formula, space group, theory, remark, result
RhLaF7, "P21/c, monoclinic", r²SCAN, -, elastic constant (C11) 81.2 GPa; elastic constant (C12) 24.0 GPa; elastic constant (C13) 39.1 GPa; elastic constant (C22) 41.3 GPa; elastic constant (C23) 31.1 GPa; elastic constant (C33) 74.0 GPa
Pd2SrSi, "Pmmn, orthorhombic", r²SCAN, -, elastic constant (C44) 17.3 GPa; elastic constant (C55) 5.5 GPa; elastic constant (C66) 37.5 GPa
SnZn2Sc3, "Cmmm, orthorhombic", r²SCAN, -, elastic constant (C44) 64.4 GPa; elastic constant (C55) 69.8 GPa; elastic constant (C66) 12.2 GPa
In6Ir, "P4/mmm, tetragonal", r²SCAN, elastically unstable, elastic constant (C11) 89.9 GPa; elastic constant (C12) 50.3 GPa; elastic constant (C13) 45.8 GPa; elastic constant (C33) 75.2 GPa; elastic constant (C44) -4.0 GPa; elastic constant (C66) 14.0 GPa
Ba8PtSi2O14, C2/m, r²SCAN, -, elastic constant (C44) 22.5 GPa; elastic constant (C55) 41.3 GPa; elastic constant (C66) 44.3 GPa; elastic constant (C15) 14.0 GPa; elastic constant (C25) 6.6 GPa; elastic constant (C35) 4.6 GPa
SiS2, Pna21, r²SCAN, -, elastic constant (C44) 33.6 GPa; elastic constant (C55) 14.9 GPa; elastic constant (C66) 33.5 GPa
AlTlF4, "P4/mmm, tetragonal", r²SCAN, -, elastic constant (C11) 178 GPa; elastic constant (C12) 34.8 GPa; elastic constant (C13) 33.9 GPa; elastic constant (C33) 91.0 GPa; elastic constant (C44) 17.0 GPa; elastic constant (C66) 36.8 GPa
Sr4NF5, "Immm, orthorhombic", r²SCAN, -, elastic constant (C11) 124 GPa; elastic constant (C12) 35.1 GPa; elastic constant (C13) 38.1 GPa; elastic constant (C22) 102 GPa; elastic constant (C23) 35.3 GPa; elastic constant (C33) 108 GPa
RhGeS, "P21, monoclinic", r²SCAN, -, elastic constant (C11) 268 GPa; elastic constant (C12) 74.9 GPa; elastic constant (C13) 79.4 GPa; elastic constant (C22) 303 GPa; elastic constant (C23) 68.9 GPa; elastic constant (C33) 273 GPa
FePt2O6, P-31m, r²SCAN, -, elastic constant (C11) 347 GPa; elastic constant (C12) 174 GPa; elastic constant (C13) 147 GPa; elastic constant (C33) 202 GPa; elastic constant (C44) 96.7 GPa; elastic constant (C15) -24.5 GPa
C28H22N2Nd2O18, P-1, r2SCAN+rVV10, -, elastic constant (C44) 12.8 GPa; elastic constant (C55) 27.6 GPa; elastic constant (C66) 19.4 GPa; elastic constant (C14) -6.8 GPa; elastic constant (C15) 12.1 GPa; elastic constant (C16) -4.1 GPa
RuNi2Ca4C5, "C2/m, monoclinic", r²SCAN, -, elastic constant (C44) 29.3 GPa; elastic constant (C55) 74.0 GPa; elastic constant (C66) 9.3 GPa; elastic constant (C15) -19.1 GPa; elastic constant (C25) -1.7 GPa; elastic constant (C35) -16.4 GPa